{"formula": "Ta₄WMoRu₂ intermetallic", "sg": "Amm2, no. 38", "xc": "PET-OMAD-S (machine-learned potential)", "remark": "without LO-TO splitting", "top zone-centre optical mode [cm⁻¹]": 245}
{"formula": "CoInSn₄ intermetallic", "sg": "P4/mmm, no. 123", "xc": "PET-OMat-S (machine-learned potential)", "remark": "without LO-TO splitting", "top zone-centre optical mode [cm⁻¹]": 151}
{"formula": "Y3Pt2Zn", "sg": "P4/mmm", "xc": "DFT-r2SCAN", "enthalpy of formation [eV per atom]": -1.01}
{"formula": "Y₄C₂SbAs", "sg": "P6̄m2, no. 187", "xc": "DFT-PBEsol", "enthalpy of formation [eV per atom]": -0.75}
{"formula": "WCo₃Al₂ intermetallic", "sg": "P4/mmm, no. 123", "case": "-0.75% equibiaxial strain in (001)", "xc": "MS-PBEl", "electronic density of states near the Fermi level (within about 0.2 eV) [states/eV per atom]": 0.380, "energy relative to the unstrained structure [meV atom⁻¹]": 1.885, "avg. in-plane stress (+ = tension) [GPa]": -3.252}
{"formula": "Ta2W4Mo", "sg": "R-3m", "case": "+1.6% uniaxial strain along [0001], other dimensions held", "xc": "DFT-r2SCAN", "computed electronic band gap [eV]": 0.00}
{"formula": "ScNbIn intermetallic", "sg": "I4mm, no. 107", "xc": "r²SCAN+SOC", "volume per atom [Å^3/atom]": 20.8}
{"formula": "Hf₃Al₂B₄ (hafnium aluminum boride)", "sg": "R32, no. 155", "case": "under uniaxial strain of +1.6% in the [11̄00] direction", "xc": "DFT-PBEsol", "volume per atom [Å^3/atom]": 12.3}
{"formula": "SrPbMo2O8", "sg": "I-4", "xc": "vdW-DF-cx", "hole effective mass (harmonic mean over directions) [m0]": 2.215}
{"formula": "BaMgC₂N₄", "sg": "P2/m, no. 10", "xc": "DFT-HSE06", "volume per atom [Å^3/atom]": 15.0}
{"formula": "GaAl2As2Bi", "sg": "Cm", "xc": "DFT-r2SCAN", "remark": "without LO-TO splitting", "top zone-centre optical mode [cm⁻¹]": 353}
{"formula": "TiMoNi intermetallic", "sg": "Fmmm, no. 69", "xc": "DFT-PBEsol", "enthalpy of formation [eV per atom]": -0.20}
{"formula": "IrAgCu₂Al₄ intermetallic", "sg": "P3m1, no. 156", "xc": "optB88-vdW", "electronic density of states near the Fermi level (within about 0.2 eV) [states/eV per atom]": 0.230}
{"formula": "CaMg5P4", "sg": "P-3m1", "xc": "DFT-PBEsol", "ε(0)": 17.8}
{"formula": "SrGe2Br5Cl", "sg": "Cm", "xc": "DFT-r2SCAN", "crystallographic density D_x [g cm⁻³]": 3.732, "average distance from each atom to its closest neighbor [Å]": 2.809, "a-axis lattice constant [Å]": 17.49, "cell parameter along the b axis [Å]": 4.183, "unit cell dimension c [Å]": 8.255, "interaxial angle β in the conventional cell [degrees]": 100.2}
{"formula": "MgHgS2", "sg": "P-4m2", "xc": "DFT-r2SCAN", "volume per atom [Å^3/atom]": 24.3}
{"formula": "ZrZn₃ intermetallic", "sg": "Pm3̄m, no. 221", "xc": "MACE-MPA-0 (machine-learned potential)", "B_0 [GPa]": 113}
{"formula": "ScZrGa intermetallic", "sg": "I4mm, no. 107", "xc": "DFT-PBEsol", "frequency of the lowest Γ-point optical mode (negative values denote imaginary frequencies) [cm⁻¹]": 151.3}
{"formula": "Pd₄Te₃Se₅", "sg": "P3m1, no. 156", "xc": "r²SCAN+SOC", "volume per atom [Å^3/atom]": 22.0}
{"formula": "Mg₃ZnSe₄ (magnesium zinc selenide)", "sg": "R3̄m, no. 166", "xc": "DFT (LDA)", "volume per atom [Å^3/atom]": 19.6}
{"formula": "Ba₂Y₂AgAuSe₂Te₄", "sg": "Amm2, no. 38", "xc": "DFT-PBEsol", "a-axis lattice constant [Å]": 10.82, "cell parameter along the b axis [Å]": 4.369, "unit cell dimension c [Å]": 14.62, "crystallographic density D_x [g cm⁻³]": 6.850, "average distance from each atom to its closest neighbor [Å]": 2.817}
{"formula": "Y₄AsBi₂Sb", "sg": "Cmmm, no. 65", "xc": "DFT-PBEsol", "electronic density of states near the Fermi level (within about 0.4 eV) [states/eV per atom]": 0.172, "polycrystalline shear modulus in the Voigt-Reuss-Hill approximation [GPa]": 38.38, "E_VRH [GPa]": 96.47, "maximum zone-centre phonon frequency ω_max of the modelled cell [cm⁻¹]": 190.8, "mixing energy relative to Y₄AsSb₃ and Y₄AsBi₃ in the Cmmm structure [meV atom⁻¹]": 12.17, "VRH Poisson's ratio": 0.257}
{"formula": "zinc-blende GaAs", "sg": "F4̄3m, no. 216", "case": "applied [001]–[110] shear of +4.5%", "xc": "bond-order (force field)", "energy relative to the unstrained structure [meV atom⁻¹]": 6.870, "shearing stress (τ) [GPa]": 2.151}
{"formula": "Al₂PSb", "sg": "P3m1, no. 156", "case": "P = 4 GPa", "xc": "DFT-HSE06", "computed electronic band gap [eV]": 1.06}